K3BiO3 (I-43m) was studied in DFT-r2SCAN, where its ρ_calc equals 4.07 g/cc, its formation energy ΔE_cp relative to the most competing phases equals -86 meV per atom and its atomisation energy per atom equals 3.43 eV per atom. CaYAlO4 (I4mm) was studied in r2SCAN+rVV10, where its ρ_calc equals 4.71 g/cc, its formation energy ΔE_cp relative to the most competing phases equals 16 meV per atom and its atomisation energy per atom equals 6.67 eV per atom. Within DFT-r2SCAN, Pb3O2I2 (Pnma) is found to have a ρ_calc of 7.20 g/cc, a formation energy ΔE_cp relative to the most competing phases of -52 meV per atom and an atomisation energy per atom of 3.46 eV per atom. Within r2SCAN+rVV10, CuAu-I ordered In0.5Ga0.5As (P-4m2) is found to have a ρ_calc of 5.50 g/cc, a formation energy ΔE_cp relative to the most competing phases of 23 meV per atom and an atomisation energy per atom of 3.33 eV per atom. Within DFT-r2SCAN, Y20InSi11 (Amm2) is found to have a ρ_calc of 4.54 g/cc, a formation energy ΔE_cp relative to the most competing phases of 9 meV per atom, an atomisation energy per atom of 5.01 eV per atom and a density of states at the Fermi level of 0.51 per eV per atom. Within DFT-r2SCAN, Bi7CrRu16O48 (P-31m) is found to have a ρ_calc of 7.29 g/cc, an atomisation energy per atom of 4.75 eV per atom and a density of states at the Fermi level of 0.206 per eV per atom. Within DFT-r2SCAN, Co6Al5Ge (Cmmm) is found to have a ρ_calc of 6.79 g/cc, a formation energy ΔE_cp relative to the most competing phases of 9 meV per atom, an atomisation energy per atom of 4.64 eV per atom and a density of states at the Fermi level of 0.23 per eV per atom. Nb3C2 (Immm) was studied in DFT-r2SCAN, where its ρ_calc equals 7.65 g/cc, its formation energy ΔE_cp relative to the most competing phases equals 22 meV per atom, its atomisation energy per atom equals 7.53 eV per atom and its density of states at the Fermi level equals 0.36 per eV per atom. LaP5 (P21/m) was studied in DFT-r2SCAN, where its ρ_calc equals 3.72 g/cc, its formation energy ΔE_cp relative to the most competing phases equals -14 meV per atom and its atomisation energy per atom equals 4.18 eV per atom. Within DFT-r2SCAN, LaSbO4 (Cmc21) (no spin) is found to have a ρ_calc of 6.59 g/cc and an atomisation energy per atom of 5.54 eV per atom. Within DFT-r2SCAN, CsTaN2 (I-42d) is found to have a ρ_calc of 6.66 g/cc, a formation energy ΔE_cp relative to the most competing phases of -250 meV per atom and an atomisation energy per atom of 5.68 eV per atom. Within DFT-r2SCAN, Sc5SnTe5 (C2/m) is found to have a ρ_calc of 5.38 g/cc, a formation energy ΔE_cp relative to the most competing phases of 18 meV per atom, an atomisation energy per atom of 4.45 eV per atom and a density of states at the Fermi level of 0.28 per eV per atom.